Simulation summary

Within ωB97M-V//ωB97X-D3(BJ), gaseous VF5 (name: vanadium pentafluoride) is found to have a V 3d share of the extra electron's orbital in the relaxed anion of 70 %, a F 2p share of the extra electron's orbital in the relaxed anion of 24 %, a share of the extra electron's orbital in the relaxed anion that lies outside the free atoms' occupied shells of 7 % and a root-mean-square radius of the extra electron's orbital in the relaxed anion of 1.1 Å.
Within ωB97M-V//ωB97X-D3(BJ), gaseous V(O)Me3 (name: trimethyloxovanadium) is found to have a V 3d share of the extra electron's orbital in the relaxed anion of 84 %, a C 2p share of the extra electron's orbital in the relaxed anion of 6 %, a H 1s share of the extra electron's orbital in the relaxed anion of 4 % and a root-mean-square radius of the extra electron's orbital in the relaxed anion of 1.2 Å.